{"formula": "CdMg3O6W", "sg": "R3m, no. 160", "xc": "MS-B86bl", "N(E) within ~0.4 eV of EF [states/eV per atom]": 0.406}
{"formula": "Cd4GdLa3Pd8", "sg": "R-3m, no. 166", "xc": "GGA-PBEsol", "N(E) within ~0.4 eV of EF [states/eV per atom]": 0.532, "spin polarization near the Fermi level [%]": -8.75, "maximum local spin moment [Bohr magnetons]": 6.816}
{"formula": "GeMn3N2", "sg": "P63/mmc, no. 194", "xc": "AM05+SOC", "N(E) within ~0.4 eV of EF [states/eV per atom]": 0.718, "maximum local spin moment [Bohr magnetons]": 3.084, "maximum magnitude of the site-projected orbital moment [Bohr magnetons]": 0.007}
{"formula": "N6Sr3W2", "sg": "I4/mmm, no. 139", "xc": "r²SCAN", "N(E) within ~0.4 eV of EF [states/eV per atom]": 0.098}
{"formula": "Co3PdPt2", "sg": "Amm2", "case": "spins ferromagnetic", "xc": "HSE", "N(E) within ~0.4 eV of EF [states/eV per atom]": 0.361, "spin polarization near the Fermi level [%]": -37.64, "maximum local spin moment [Bohr magnetons]": 2.382}
{"formula": "As4HfNi8Zr", "sg": "Cmmm, no. 65", "case": "-2% biaxial strain in the (100) plane", "xc": "GGA-PBEsol", "N(E) within ~0.4 eV of EF [states/eV per atom]": 0.702, "strain-induced change in total energy [meV atom⁻¹]": 10.67, "mean in-plane stress (negative in compression) [GPa]": -6.659}
{"formula": "B4C2CoIr3La2", "sg": "P42/nnm, no. 134", "xc": "BEEF-vdW", "N(E) within ~0.4 eV of EF [states/eV per atom]": 0.570}
{"formula": "GeSc2Te", "sg": "P3m1, no. 156", "case": "P3m1 order with 25% unlike pairs", "xc": "HSE", "N(E) within ~0.4 eV of EF [states/eV per atom]": 0.317}
{"formula": "Ag3AuSb4Te4", "sg": "P1, no. 1", "case": "Cm order", "xc": "HSE", "N(E) within ~0.4 eV of EF [states/eV per atom]": 0.230}
{"formula": "Ta3NbRu2", "sg": "C2/m", "xc": "GGA-PBEsol", "N(E) within ~0.4 eV of EF [states/eV per atom]": 0.795, "Γ-point frequency of the computational cell's topmost phonon branch [cm⁻¹]": 237.3, "E − E(Amm2 ordering) [meV atom⁻¹]": -0.556}
{"formula": "AlNi9Sn2", "sg": "P4/mmm, no. 123", "xc": "r²SCAN", "remark": "doubtful: a missing or small moment may come from starting with too little spin, or none", "N(E) within ~0.4 eV of EF [states/eV per atom]": 0.868}
{"formula": "FeMnSi2Y", "sg": "F222, no. 22", "case": "at 3 GPa", "xc": "r²SCAN", "N(E) within ~0.4 eV of EF [states/eV per atom]": 0.510, "spin polarization near the Fermi level [%]": -28.19, "maximum local spin moment [Bohr magnetons]": 2.468}
{"formula": "MnPd4Sc5", "sg": "P4/mmm, no. 123", "case": "no spin", "xc": "HSE", "N(E) within ~0.4 eV of EF [states/eV per atom]": 0.554}
{"formula": "GeNi2SbZr2", "sg": "I-42d, no. 122", "xc": "r²SCAN", "N(E) within ~0.4 eV of EF [states/eV per atom]": 0.384}
{"formula": "Cu2GeS4Zn", "sg": "Ama2, no. 40", "case": "+1.5% biaxial strain in the (100) plane, other dimensions held", "xc": "r²SCAN", "N(E) within ~0.4 eV of EF [states/eV per atom]": 0.309, "strain-induced change in total energy [meV atom⁻¹]": 3.727, "mean in-plane stress (negative in compression) [GPa]": 2.170}
{"formula": "Te7Y5", "sg": "C2/m, no. 12", "xc": "r²SCAN", "N(E) within ~0.4 eV of EF [states/eV per atom]": 0.278}